Computed values

GaNbF3 (Pm-3m, No. 221) by r2SCAN -> density of states within about 0.2 eV of the Fermi level 1.262 states/eV per atom
SnGe2SeTe2 (Immm, No. 71) by TPSSh -> calculated smallest direct gap 0.466 eV
Ta3Ti2W3 (Immm), +1.6% uniaxial strain along [001] by PET-MAD-S 1.6 (machine-learned potential) -> volume 17.0 Å³ per atom
HfGeO4 (P-4m2) by r2SCAN -> mean electron effective mass 0.29 electron masses